Calculated properties

## BaPbIn4O8 in #10
DFT (LDA) results
remark: doubtful: it includes the strain energy of another functional's geometry
energy of mixing from PbIn2O4 and BaIn2O4 in the R-3m structure: -9.290 meV/atom